{"formula": "PtPd2NiSi4", "sg": "Pm", "case": "-1% uniaxial strain along [100]", "xc": "PBE", "density of states N(E) averaged over approximately EF ± 0.2 eV [states/eV per atom]": 0.277}
{"formula": "antiperovskite CInSc3", "xc": "PBEsol", "remark": "doubtful", "density of states N(E) averaged over approximately EF ± 0.2 eV [states/eV per atom]": 0.150}
{"formula": "NiSi4Ti3", "sg": "Pm", "case": "+2% (001) biaxial strain, out-of-plane dimension fixed", "xc": "PBE", "density of states N(E) averaged over approximately EF ± 0.2 eV [states/eV per atom]": 0.527, "strain energy Es [meV per atom]": 11.41, "half-trace of the in-plane stress tensor (compression negative) [GPa]": 6.008}
{"formula": "CoNiSi4", "sg": "R-3m", "case": "+2% (0001) biaxial strain, out-of-plane dimension fixed", "xc": "SCAN", "density of states N(E) averaged over approximately EF ± 0.2 eV [states/eV per atom]": 0.181}
{"formula": "AuEu2Pt", "sg": "Fm-3m", "case": "-1.2% equibiaxial strain in (001)", "xc": "PBEsol", "remark": "doubtful", "density of states N(E) averaged over approximately EF ± 0.2 eV [states/eV per atom]": 1.560, "spin polarisation in the vicinity of the Fermi level [%]": 71.05}
{"formula": "N3NbZr2", "sg": "P-6", "xc": "WC", "density of states N(E) averaged over approximately EF ± 0.2 eV [states/eV per atom]": 0.639}
{"formula": "BiCoS3", "sg": "P4mm", "case": "under uniaxial strain of +2% in the [001] direction", "xc": "PBEsol", "density of states N(E) averaged over approximately EF ± 0.2 eV [states/eV per atom]": 0.754, "uniaxial stress (+ tensile, − compressive) [GPa]": 0.703}
{"formula": "Co3Fe", "sg": "Pm-3m", "xc": "PBE", "density of states N(E) averaged over approximately EF ± 0.2 eV [states/eV per atom]": 1.022, "spin polarisation in the vicinity of the Fermi level [%]": -70.27, "largest local spin magnetic moment μ_spin [Bohr magnetons]": 2.679}
{"formula": "GaSbSeTe2", "sg": "R3m", "xc": "LDA", "density of states N(E) averaged over approximately EF ± 0.2 eV [states/eV per atom]": 0.184}
{"formula": "CN3Nb3Ti", "sg": "P4/mmm", "xc": "PBEsol", "remark": "doubtful: the k-mesh, or the interpolation on it, may be too coarse", "density of states N(E) averaged over approximately EF ± 0.2 eV [states/eV per atom]": 0.490}
{"formula": "Mo3Ir", "sg": "Pm-3n", "case": "+2.4% biaxial strain in the (001) plane", "xc": "PBE", "density of states N(E) averaged over approximately EF ± 0.2 eV [states/eV per atom]": 1.232}
{"formula": "MoNbRu4Ti2", "sg": "Pmmm", "case": "-1.2% equibiaxial strain in (100)", "xc": "r²SCAN", "density of states N(E) averaged over approximately EF ± 0.2 eV [states/eV per atom]": 0.751, "strain energy Es [meV per atom]": 5.916, "half-trace of the in-plane stress tensor (compression negative) [GPa]": -5.313}
{"formula": "CoGe4NiPt2", "sg": "Pm", "case": "under uniaxial strain of +0.8% in the [100] direction", "xc": "vdW-DF-C09", "density of states N(E) averaged over approximately EF ± 0.2 eV [states/eV per atom]": 0.363, "strain energy Es [meV per atom]": 0.243, "uniaxial stress (+ tensile, − compressive) [GPa]": 0.739}
{"formula": "Al2CuRh", "sg": "P4mm", "case": "-1% equibiaxial strain in (001)", "xc": "BLYP", "density of states N(E) averaged over approximately EF ± 0.2 eV [states/eV per atom]": 0.445, "average vF [10⁵ m/s]": 4.916, "strain energy Es [meV per atom]": 1.740, "half-trace of the in-plane stress tensor (compression negative) [GPa]": -1.811}
{"formula": "palladium(II) oxide", "sg": "F-43m", "xc": "r²SCAN", "density of states N(E) averaged over approximately EF ± 0.2 eV [states/eV per atom]": 1.571, "average vF [10⁵ m/s]": 3.084}
{"formula": "AsNiSe3", "sg": "C2/m", "case": "at 4.5 GPa", "xc": "r2SCAN+rVV10", "density of states N(E) averaged over approximately EF ± 0.2 eV [states/eV per atom]": 0.466}
{"formula": "fcc platinum", "xc": "rSCAN", "density of states N(E) averaged over approximately EF ± 0.2 eV [states/eV per atom]": 1.780, "average vF [10⁵ m/s]": 4.222}
{"formula": "PbSi5", "sg": "P3m1", "case": "under uniaxial strain of -2.4% in the [0001] direction", "xc": "PBE", "density of states N(E) averaged over approximately EF ± 0.2 eV [states/eV per atom]": 0.131}
{"formula": "CaCdGe", "sg": "P-62m", "case": "cell parameters taken from CaCdPb", "xc": "r2SCAN+D3(BJ)", "remark": "doubtful", "density of states N(E) averaged over approximately EF ± 0.2 eV [states/eV per atom]": 0.122}
{"formula": "BaBiClMg", "sg": "P4/nmm", "xc": "SCAN", "density of states N(E) averaged over approximately EF ± 0.2 eV [states/eV per atom]": 0.250}
{"formula": "Co2MoNi", "sg": "Pmm2", "case": "cell parameters taken from MnCo2Ni", "xc": "PBE", "density of states N(E) averaged over approximately EF ± 0.2 eV [states/eV per atom]": 1.118, "average vF [10⁵ m/s]": 2.591, "spin polarisation in the vicinity of the Fermi level [%]": -19.02}
{"formula": "Nb2S6Ta", "case": "two-dimensional structure", "xc": "PBEsol", "density of states N(E) averaged over approximately EF ± 0.2 eV [states/eV per atom]": 0.503}
{"formula": "AlHfN4Zr2", "sg": "Pmm2", "xc": "r²SCAN", "density of states N(E) averaged over approximately EF ± 0.2 eV [states/eV per atom]": 0.242}
{"formula": "Bi2HgSi", "sg": "P3m1", "xc": "PBEsol", "density of states N(E) averaged over approximately EF ± 0.2 eV [states/eV per atom]": 0.514, "average vF [10⁵ m/s]": 4.558}